DFT results

α-GaN, Al–H complex (Al_Ga–Hᵢ), charge +1, Cs symmetry, local vibrational mode: the 2nd highest of 6
functional: RPBE at r²SCAN's lattice
remark: may lie within the host's longitudinal optical band
harmonic frequency: 744 cm^-1

H-covered Si(110), band of the bend of GeH bonded to Ge and two Si (4 modes per cell) at the reacting site before the step H* + H* → H2(g) (at two bonded surface atoms (Ge-H and Ge-H)), 1.3 nm² cell
functional: rev-vdW-DF2
intensity-weighted mean harmonic frequency: 558 cm^-1

a-SiO₂ with 4.1 surface OH sites per nm², band of the bend of OH bonded to Si (mixed with the Si-O stretch of OH bonded to Si; the lower in wavenumber of 2 such; one mode per cell) at the reacting site before the step O-H* + O-SiCl3* → (O)2SiCl2* + HCl (earlier: SiCl4 binds at O-H and loses Cl as HCl), in-plane cell area of 1.5 nm²
functional: r²SCAN+rVV10
remark: such values missed their lab check in r2SCAN+rVV10; one small patch, and a learned potential made the glass
harmonic vibrational frequency: 975 cm^-1

bare AlN(10-10), band of the umbrella of CH3 bonded to Al and Si (mixed with the umbrella of CH3 bonded to Si; one mode per cell) at the reacting site after the step SiMe3(NMe2) → SiMe3* + NMe2*, in-plane cell area of 0.9 nm²
functional: rev-vdW-DF2
remark: the product may have lower forms
harmonic vibrational frequency: 1250 cm^-1

zinc-blende InP (F-43m), C on P's site next to interstitial H, charge 0, C3v symmetry, local vibrational mode: the highest of 4, mainly a stretch of C-H
functional: HSE06 at r²SCAN's lattice
ω_harm (64-site cell, 1 k-point): 2922 cm^-1

β-N₄Si₃, C–Ti complex (C_Si–Ti_Si), charge 0, Cs symmetry, local vibrational mode: the 2nd highest of 2, mostly of atoms other than the defect's C, in a phonon gap
functional: RPBE at r²SCAN's lattice
remark: its lab check passed, but had no case like this; may lie within the host's longitudinal optical band
harmonic frequency: 768 cm^-1

hydroxylated monoclinic HfO2(-111), with 2.3 terminal OH and 2.3 bridging OH per nm², band of the bend of NH bonded to C and Hf (mixed with the bend of CH bonded to two C; C-C stretch of CH bonded to two C; the higher in wavenumber of 2 such; one mode per cell) at the reacting site after the step OH* + aniline → NHPh* + H2O, 1.3 nm² cell
functional: PBEsol
remark: such values missed their lab check in r2SCAN+rVV10; the product may have lower forms
harmonic vibrational frequency: 1170 cm^-1

Ge(110) with adsorbed H covering the rest of the surface, band of the rock of SiH3 bonded to Ge (2 modes per cell) at the reacting site before the step SiH3* → SiH* + H2(g) (at two bonded surface atoms (Ge-SiH3 and Ge-H)), in-plane cell area of 1.4 nm²
functional: PBEsol
intensity-weighted mean harmonic frequency: 465 cm^-1